We ran PBEsol on the band of the Si-H stretch of SiH bonded to four Mo (one mode per cell) at the reacting site after the step SiH2Cl* → SiH2* + Cl* (earlier: SiH2Cl2 dissociates at its bond to Cl) on Mo(110) (clean) (1.1 nm² cell) (remark: such values missed their lab check in r2SCAN+rVV10; the product may have lower forms) and found that its harmonic frequency ω is 2113 1/cm.
When the band of the bend of OH bonded to Ga (mixed with the bend of OH bonded to two Zn; the higher in wavenumber of 2 such; one mode per cell) at the reacting site after the step O-HfCl3* + H2O → O-HfCl2(OH)* + HCl (earlier: HfCl4 binds at O-H and loses Cl as HCl) on a-InGaZnO₄ (6.9 OH/nm²) (1.2 nm² cell) is calculated with PBEsol (remark: such values missed their lab check in r2SCAN+rVV10; one small patch, and a learned potential made the glass; other bonds also changed, which the equation doesn't show; the product may have lower forms), the harmonic frequency ω is 1009 1/cm.
We ran r2SCAN+rVV10 on the band of the O-H stretch of weakly hydrogen-bonded OH bonded to Si (the higher in wavenumber of 2 such; one mode per cell) at the reacting site before the step Mg-O-H* + Hf(NMe2)4 → Mg-O-Hf(NMe2)3* + HNMe2 (earlier: MgCp2 binds at O-H and loses Cp as CpH, then H2O replaces the grafted group's Cp with OH, releasing CpH) on OH-terminated α-cristobalite SiO₂(101) with 4.9 single Si-OH groups per nm² (1.6 nm² cell) (remark: such values missed their lab check in r2SCAN+rVV10; other bonds also changed, which the equation doesn't show) and found that its harmonic frequency ω is 3689 1/cm and its ω_harm (D in place of H) is 2687 1/cm.
We ran PBEsol at r2SCAN's lattice on a N_O-Si_Y pair in cubic yttria (Ia3̄) (charge -2, C1 symmetry, local vibrational mode: the highest of 3, mainly a stretch of Si-N) (remark: its lab check passed, but had no case like this) and found that its harmonic frequency ω is 835 1/cm.
We ran HSE06 at r2SCAN's lattice on Sc on Al's site next to interstitial N in wurtzite AlN (P63mc) (charge -1, Cs symmetry, local vibrational mode: the highest of 2) and found that its harmonic frequency ω is 1170 1/cm.
When a Si_Ge-Fᵢ pair in alpha-germanium (at the measured lattice, charge -1, C3v symmetry, local vibrational mode: the highest of 2, mainly a stretch of Si-F) is calculated with RPBE (remark: the cell may be too small; may depend on the cell's size and k-points), the harmonic frequency ω is 412 1/cm.
When F on O's site next to P on Si's site in ZrSiO4 (I41/amd) (charge 0, Cs symmetry, local vibrational mode: the only one, mostly of atoms other than the defect's P and F, in a phonon gap) is calculated with RPBE at r2SCAN's lattice (remark: its lab check passed, but had no case like this), the harmonic frequency ω is 825 1/cm.
When a Cl_S-Hᵢ pair in 2H-tungsten disulphide (2H polytype, at the measured lattice, charge 0, Cs symmetry, local vibrational mode: the highest of 6, mainly a stretch of W-H) is calculated with HSE06, the harmonic frequency ω is 2371 1/cm.
When a Cd_In-P_In pair in zinc blende indium(III) phosphide (F4̄3m) (charge -1, C1 symmetry, local vibrational mode: the 7th highest of 10, mostly of atoms other than the defect's P, in a phonon gap) is calculated with r2SCAN (remark: its lab check passed, but had no case like this), the harmonic frequency ω is 266 1/cm.
When the band of the bend of OH bonded to Hf (one mode per cell) at the reacting site after the step O-H* + RuCp2 → O-Ru(C5H5)* + CpH on hydroxylated monoclinic HfO₂(1̄11) with terminal and bridging OH densities of 2.3 and 2.3 nm⁻² respectively (1.3 nm² cell) is calculated with PBEsol (remark: such values missed their lab check in r2SCAN+rVV10; the product may have lower forms), the harmonic frequency ω is 724 1/cm.
We ran PBEsol at r2SCAN's lattice on a N_O-Sc_Zr pair in m-zirconium dioxide (charge +1, at a 3-fold site of O, C1 symmetry, local vibrational mode: the only one, mainly a stretch of O-N) (remark: its lab check passed, but had no case like this) and found that its harmonic frequency ω is 1005 1/cm.
We ran r2SCAN on a C_S-W_Mo pair in molybdenite (molybdenum disulphide) (P6₃/mmc) (2H polytype, at the measured lattice, charge 0, Cs symmetry, local vibrational mode: the 2nd highest of 3) and found that its harmonic frequency ω is 617 1/cm and its harmonic LVM frequency (defect carbon as ¹³C instead of ¹²C) is 595 1/cm.
When a C_Al-Zn_Al pair in alpha-aluminum oxide (R3̄c) (charge +1, C1 symmetry, local vibrational mode: the 2nd highest of 3) is calculated with RPBE at r2SCAN's lattice (remark: its lab check passed, but had no case like this), the harmonic frequency ω is 1345 1/cm.
We ran PBEsol on the band of the Si-N stretch of N bonded to two C and Si (mixed with the N-C stretch of CH3 bonded to N; one mode per cell) at the reacting site after the step Hf(NEtMe)4 → Hf(NEtMe)3* + NEtMe* on p(2×2) asymmetric-dimer phase of bare Si(100) (1.2 nm² cell) (remark: the product may have lower forms) and found that its harmonic frequency ω is 657 1/cm.
We ran HSE06 at r2SCAN's lattice on a Nᵢ-Nᵢ pair in alpha-gallium(III) nitride (charge 0, C1 symmetry, local vibrational mode: the highest of 7 found about its light atoms, shared by the defect's N and N) and found that its harmonic frequency ω is 1652 1/cm.
We ran PBEsol at r2SCAN's lattice on Al on Zn's site next to a vacancy of Zn in ZnTe (F-43m) (charge -1, Cs symmetry, local vibrational mode: the highest of 3, mainly a stretch of Te-Al) and found that its harmonic mode frequency ω (64-site supercell, Brillouin zone sampled at one point) is 315 1/cm.